Simulation summary

## K2LiPaTe4 (P2/m)
r2SCAN+rVV10 results
number of electrons in occupied 3p states per K atom: 6.0
centre of gravity of the occupied K 3p states with respect to the top of the valence band: -13.68 eV
number of electrons in occupied 6d states per Pa atom: 2.8
number of electrons in occupied 5f states per Pa atom: 1.7
centre of gravity of the occupied Pa 5f states with respect to the top of the valence band: -0.85 eV
number of electrons in occupied 5s states per Te atom: 1.7

## Mg3Sn (P63/mmc)
r2SCAN results
number of electrons in occupied 5s states per Sn atom: 1.8
centroid of the occupied Sn 5s PDOS (EF = 0): -7.63 eV
number of electrons in occupied 5p states per Sn atom: 4.2
centroid of the occupied Sn 5p PDOS (EF = 0): -2.94 eV

## KTbGeS4 (P21, No. 4)
r2SCAN+rVV10 results
number of electrons in occupied 3p states per K atom: 6.0
centre of gravity of the occupied K 3p states with respect to the top of the valence band: -12.79 eV
number of electrons in occupied 5d states per Tb atom: 1.7
number of electrons in occupied 4s states per Ge atom: 1.1
centre of gravity of the occupied Ge 4s states with respect to the top of the valence band: -9.82 eV
number of electrons in occupied 4p states per Ge atom: 2.2

## trirutile Cr2TeO6
r2SCAN+U results
number of electrons in occupied 2p states per O atom: 5.0
centre of gravity of the occupied O 2p states with respect to the top of the valence band: -3.70 eV